Computed values

## Al3 Cu1 Pt1 Ti1 [Amm2, No. 38], (010) surface plane, 7.4 Å film
DFT-PBE results
work function: 4.0 eV

## ordered W0.5Mo0.5 [Cmmm, No. 65], (010) surface plane, 6.7 Å film
DFT-PBEsol results
work function: 4.8 eV